r2SCAN meta-GGA predicts that Pd2V2O7 in C2/c has a nearest neighbours (V–O) of 1.66 Å and a nearest neighbours (Pd–O) of 1.94 Å.
r2SCAN meta-GGA predicts that NbV2Sb in P4_2/mmc has a nearest neighbours (V–V) of 2.48 Å, a nearest neighbours (Nb–Nb) of 2.57 Å and a nearest neighbours (V–Sb) of 2.82 Å.
r2SCAN meta-GGA predicts that aluminium antimonate (AlSbO4) in Pnc2 has a nearest neighbours (Al–O) of 1.88 Å and a nearest neighbours (Sb–O) of 1.95 Å.
r²SCAN+rVV10 gives C13H14ClN in P2_1 a nearest neighbours (H–N) of 1.04 Å, a nearest neighbours (C–H) of 1.08 Å, a nearest neighbours (C–C) of 1.33 Å and a nearest neighbours (H–Cl) of 2.07 Å.
r2SCAN meta-GGA gives NbFe2Pd in P4/mmm a nearest neighbours (Fe–Pd) of 2.68 Å and a nearest neighbours (Nb–Fe) of 2.68 Å.
r²SCAN+rVV10 gives Ba5AcS6 in C2/m a nearest neighbours (Ac–S) of 3.05 Å and a nearest neighbours (Ba–S) of 3.16 Å.
r2SCAN meta-GGA predicts that Y3RuPt2 in P4/mmm has a nearest neighbours (Y–Ru) of 2.95 Å and a nearest neighbours (Y–Pt) of 2.99 Å.
r2SCAN meta-GGA gives Mg3HfZr in P6_3mc a nearest neighbours (Hf–Hf) of 3.07 Å, a nearest neighbours (Mg–Mg) of 3.07 Å and a nearest neighbours (Zr–Zr) of 3.07 Å.